With PBE+D3(BJ), we obtain for MoW2TaS8 (space group Pmm2, orthorhombic) (+1.6% uniaxial deformation along [100]) a distance from W to its farthest first-shell neighbor of 2.421 Å and a mean transverse normal strain of -0.265 %.
Calculations on monoclinic WNiO4 (-0.75% uniaxial deformation along [001]) with DFT (PBEsol) yield a distance from W to its farthest first-shell neighbor of 2.105 Å and a mean transverse normal strain of 0.244 %.
Calculations on WZrGe4 (space group P2, monoclinic) ((001) in-plane biaxial strain of +1%) with DFT (PBE) yield a distance from W to its farthest first-shell neighbor of 2.954 Å and an out-of-plane strain normal to (001) of -0.490 %.
Calculations on WHfO4 (space group Cmmm, orthorhombic) (-1% uniaxial deformation along [001]) with DFT (r2SCAN) yield a distance from W to its farthest first-shell neighbor of 2.059 Å and a mean transverse normal strain of 0.373 %.